Free holes in PtIn8O8 (space group Fm-3m, #225) was studied in r2SCAN+SOC (remark: The undoped crystal's own electrons and holes change the coefficient by 10 μV/K or more up to 10¹⁸ per cm³ at 900 K, and the second set's often at heavier doping and lower temperature too. Those values hang on the gap, and on giving electrons and holes the same relaxation time. r2SCAN usually makes a gap too narrow. HSE06 gives these bands a gap of 1.66 eV), where its Seebeck coefficient at 300 K (doping 1e+18 per cm³) equals 752 μV/K, its Seebeck coefficient at 300 K (doping 1e+19 per cm³) equals 554 μV/K, its Seebeck coefficient at 300 K (doping 1e+20 per cm³) equals 356 μV/K and its Seebeck coefficient at 300 K (doping 1e+21 per cm³) equals 161 μV/K.
Within DFT (r2SCAN), cadmium hexafluorozirconate (space group Fm-3m, #225) (remark: has imaginary modes) is found to have a most imaginary phonon frequency of -19 cm-1 and a highest phonon frequency of 645 cm-1.
Within r2SCAN+rVV10, BaCa2Se3 (space group P-3m1, #164) (calculated at 600 K) is found to have a lattice thermal conductivity within one 100 nm grain (a) of 2.1 W/(m K), a lattice thermal conductivity within one 100 nm grain (b) of 2.1 W/(m K) and a lattice thermal conductivity within one 100 nm grain (c) of 1.6 W/(m K).
K2HAsO4·6H2O (space group Cc) was studied in DFT (r2SCAN), where its electronic permittivity equals 2.18, its ionic permittivity equals 2.98, its refractive index equals 1.48, its birefringence equals 0.017, its reflectance below the gap equals 0.037 and its electronic polarisability equals 18.2 Å³ per formula unit.